DFT results

PBEsol gives the point defect Co_Fe in HfFeAl₅ (P4/mmm) (1/4 substitution) an energy of substitution of -0.46 eV.
LDA predicts that KLiZnTe₂ (C2/m) (remark: doubtful: it includes the strain energy of another functional's geometry) has an enthalpy of formation of -0.79 eV/atom.
mBEEF gives CaCd₂SbBr₃ (P4/mmm) an average volume per atom of 31.2 Å^3/atom.
OFR2 gives the point defect As_Ga⁰ (site 5 of 5) in Ga₅AlN₅As (Cm) (simulation box of 36 atoms) a mean density of states in a window of roughly ±0.4 eV centred on EF of 0.048 states/eV per atom.
WC gives a (001) slab of Fe₄Al₃ (film thickness ~10 Å, {100}-oriented with respect to the parent cubic axes, Ga in place of the outermost Al) a net magnetization of 1.15 Bohr magnetons per atom.
rev-vdW-DF2 predicts that the point defect Pt_Pd in SrPdIn (Pnma) (1/8 substitution) has a mean density of states in a window of roughly ±0.4 eV centred on EF of 0.529 states/eV per atom.
r²SCAN+D3(BJ)+SOC gives the (100) surface of La2Au2Al (P4/mbm) (11.8 Å film) an electron work function of 2.56 eV.
HSE06 gives Mn₂GeO₄ (Pbam) (remark: not the ground state) a calculated band gap Eg of 2.23 eV.
PBEsol gives a (112̄0) slab of YNi₂Cu (R3̄m) (d_slab = 6.1 Å) an electron work function of 4.20 eV.
HISS predicts that a freestanding sheet of TiV₂Se₆ (remark: doubtful: this k-mesh is coarse for a metal) has an electron work function of 6.23 eV.
PBEsol predicts that the point defect Fe_Ru in Y₅Ru₂O₁₂ (C2/m) (1/4 substitution) has a calculated highest occupied to lowest unoccupied eigenvalue gap of 0.127 eV.
EAM (force field) predicts that WPt₂Cu (P4/mmm) has a VRH shear modulus G of 47.88 GPa, an E_VRH of 132.4 GPa, a second-order elastic constant C11 of 291.2 GPa, a second-order elastic constant C12 of 104.3 GPa, a second-order elastic constant C13 of 170.7 GPa and a second-order elastic constant C33 of 216.4 GPa.
BEEF-vdW predicts that the point defect S_Se (site 2 of 2) in 4Hb-TaSe₂ (P6₃/mmc) (1/32 substitution) (remark: doubtful: it includes the strain energy of another functional's geometry) has an energy of substitution of -0.58 eV.
SG4 predicts that the point defect Hf_Pb in pyrite-type PbO₂ (1/8 substitution) has an energy of substitution of -7.58 eV.
HSE06 gives a (010) slab of Sr₂Pd₂Zn₃ (C2/m) (d_slab = 10.3 Å) a mean density of states in a window of roughly ±0.2 eV centred on EF of 0.376 states/eV per atom.
r²SCAN gives Hf₄BiAsP₂ (P6̄m2) an average volume per atom of 20.0 Å^3/atom.
r²SCAN predicts that CdSnSb₂ (I4̄2d) has an enthalpy of formation of -0.09 eV/atom.
MACE-MPA-0 (machine-learned potential) gives Sc3Au2Cu (P4/mmm) an enthalpy of formation of -0.63 eV/atom.
r²SCAN+D4 gives the point defect V_F⁰ in KTe₃O₆F (R3̄) (simulation box of 44 atoms) a net magnetic moment of the simulation cell (spin only) of 1 Bohr magnetons and a highest spin moment of any atom of 0.033 Bohr magnetons.
r²SCAN+SOC gives the point defect Ga_Rh in SrRhPF (P4/nmm) (1/8 substitution) a mean density of states in a window of roughly ±0.4 eV centred on EF of 0.337 states/eV per atom.
HSE06 gives NaLiScSbS₄ (P2/m) a directionally averaged hole effective mass (harmonic mean) of 0.320 m0 and an enthalpy of mixing ΔH_mix from the P2/m end members Na₂ScSbS₄ and Li₂ScSbS₄ of 0.044 meV/atom.
PBEsol gives Sn₂Ge₆S₄TeSe₃ (Cm) an average distance between Se and its 3 nearest neighbours of 2.667 Å and an average distance between Te and its 3 nearest neighbours of 2.813 Å.
N12-SX gives CdCN₂ (R3̄m) a calculated widest band gap in the vicinity of the Fermi level of 3.803 eV and a calculated highest occupied to lowest unoccupied eigenvalue gap of 3.803 eV.
LDA gives Si substituting for Al (site 2 of 3) in InGaAl3N5 (Cm) (1 in 9) (remark: doubtful: it includes the strain energy of another functional's geometry) an energy of substitution of 1.79 eV.